Task: estimate the GGA-PBE result for a nanosheet of Ta3CrTe4Se4 (remark: not the ground state; doubtful: it includes the strain energy of another functional's geometry).
Answer: ΔE_mix vs. isostructural 2D Ta3CrSe8 and 2D Ta3CrTe8 9.895 meV per atom